Calculations on intermetallic CsCu₂Au₃ in No. 191 with r²SCAN yield a bulk modulus of 67 GPa.
Calculations on MgIn₂P₁₂N₂₂ in No. 6 with r²SCAN yield a bulk modulus of 89 GPa.
With PBEsol, we obtain for intermetallic Pt₃InGa₂ in No. 191 a bulk modulus of 157 GPa.
Calculations on the lutetium vanadium iridium boride Lu₄V₃IrB₁₆ in No. 6 with HSE06 yield a density of 8.62 g/cm³ and an energy above competing phases of -9 meV/atom.
Calculations on a (101̄)-oriented surface of sodium zirconium selenide Na₃Zr₄Se₇ in No. 12 with r²SCAN yield a surface energy of 0.50 J/m2.
With r2SCAN+U, we obtain for the barium copper oxide BaCuO₂ in No. 152 a shear modulus of 27 GPa and a Young's modulus of 72 GPa.
With HSE06, we obtain for Y₂RhTa₃O₆F₁₂ in No. 147 a computed band gap of 4.69 eV.
With r2SCAN+rVV10, we obtain for the magnesium telluride MgTe₂ in No. 61 a shear modulus of 23 GPa and a Young's modulus of 59 GPa.